compound, space group, case, method, "near-Fermi-level density of states (DOS, window half-width ≈ 0.4 eV) [states/eV per atom]"
MgHfBi, I4/mmm, "Ti_Hf center, on 1 of 10 sublattice sites", r2SCAN meta-GGA, 0.431